Simulation summary

Within a mean-field microkinetic model on RPBE//rev-vdW-DF2 (worse than guessing on published processes), thermally activated ALD of rhodium on Rh(111) with [Rh(η5-EtC5H4)(CO)2] in the first half-cycle and (CH3)2NNH2 in the second (doses: 10 Pa for 2 s then 100 Pa for 10 s, with 5 s purges) (remark: this model missed its lab check; the model has no sink for the precursor's carbon, so any that stays limits growth; unlimited, CVD-like growth from an endless supply of gas, with solid C favoured) is found to have a net Rh growth per cycle (200 °C) of 15 atoms/nm², a net Rh growth per cycle (300 °C) of 250 atoms/nm² and a net Rh growth per cycle (400 °C) of 910 atoms/nm².